First-principles data

Within HSE06, diffusion of the As interstitial or interstitialcy along the Σ5 (210)[001] symmetric tilt grain boundary in diamond-cubic Si (charge state 0) (remark: not checked against measurements) is found to have a ΔE_seg (reference: same defect in bulk Si, < 0 favors segregation) of -1.77 eV.